Calculated properties

| Compound | Symmetry | Case | Theory | N(E) within ~0.4 eV of E_F [states/eV per atom] |
|---|---|---|---|---|
| Ti₂WMoS₂Se₆ | Pmm2 | (010) biaxial strain, ε = -2% | v2-sregTM | 0.530 |
| Ba2AuCuAs2 | Amm2 | - | r2SCAN+rVV10 | 0.144 |